Task: estimate the HSE06@PBE result for a neutral Br interstitial in KNaBr2F8 in I422 (24-atom cell).
Answer: computed largest gap near E_F 2.160 eV, computed energy of the lowest unoccupied state relative to the highest occupied state 1.749 eV, net spin magnetization integrated over the cell 1 μ_B and maximum local spin moment 0.304 μ_B

Task: estimate the PBE0@PBE result for a substitutional silicon impurity at the antimony site (Si_Sb) in Li3SbS3 in #148 (1 out of 4) (remark: doubtful).
Answer: computed largest gap near E_F 2.035 eV

Task: estimate the LDA result for Ga substituting for Mg in MgO in P42/mnm (1 in 16).
Answer: computed largest gap near E_F 3.173 eV and computed energy of the lowest unoccupied state relative to the highest occupied state 0.000 eV
As measured, undoped MgO (Fm-3m) has a band gap of 7.83 eV.

Task: estimate the PBEsol result for GeSn5N8 in #216.
Answer: computed largest gap near E_F 0.372 eV and computed energy of the lowest unoccupied state relative to the highest occupied state 0.372 eV